Within GGA-PBE, a two-dimensional structure of Ga3InS4 (remark: doubtful) is found to have an electron affinity of 4.20 eV.

Within GGA-PBE, the (11-20) surface of Al2BAs3 in P3m1 (3.8 Å film) is found to have an electron affinity of 3.92 eV.

Within GGA-PBEsol, the wurtzite InP(10-10) surface in P63mc (7.3 Å slab) is found to have an electron affinity of 3.98 eV. Experiment gives InP (F-43m) an electron affinity of 4.4 eV (approximate value).

the orthorhombic TiSiO4(100) surface in Cmmm (6.3 Å slab) was studied in BLYP, where its electron affinity equals 4.42 eV.

the rhombohedral Cs2BrCl(11-20) surface in R-3m (10.0 Å slab) was studied in LAK, where its electron affinity equals 1.14 eV.

Within PBEsol+D3(BJ), a sheet of Bi6TeS5Se3 (remark: doubtful) is found to have an electron affinity of 4.94 eV.

Within GGA-PBEsol, the (100) surface of orthorhombic YMnO3 in Pnma (8.4 Å film) is found to have an electron affinity of 4.04 eV.

The (100) surface of SnSiO4 in P-421m (4.5 Å film) was studied in HSE06@PBE, where its electron affinity equals 4.99 eV.

Within HSE06@PBE, the tetragonal HfO2(100) surface (3.6 Å slab) is found to have an electron affinity of 1.72 eV. Experiment gives HfO2 (phase not stated) an electron affinity of 2.7 eV.

the tetragonal ZrO2(100) surface (9.0 Å slab) was studied in r²SCAN, where its electron affinity equals 1.86 eV. In the lab, ZrO2 (phase not stated) shows an electron affinity of 2.5 eV.

the tetragonal In3P2As(100) surface in I-4m2 (6.3 Å slab) was studied in HSE06@PBE, where its electron affinity equals 4.38 eV.

A sheet of BiSbTe3 in C2/m (1 layer) was studied in PBE+D3(BJ), where its electron affinity equals 4.24 eV.